When SiH2I/RhSi(011) (MnP-type, b < a < c setting, Si-terminated) with 20.2 Rh/nm² preadsorbed (surface cell area 1.58 nm²) is calculated with rev-vdW-DF2 (remark: an adsorbed state may be short-lived), the shortest interfacial Si–Rh bond, adsorbate Si to surface Rh is 2.25 angstrom, the shortest interfacial H–Rh bond, adsorbate H to surface Rh is 1.71 angstrom, the shortest interfacial I–Rh bond, adsorbate I to surface Rh is 2.66 angstrom, the longest Si-H bond length in the adsorbate is 1.73 angstrom and the internal Si-I bond length of the adsorbate is 2.64 angstrom.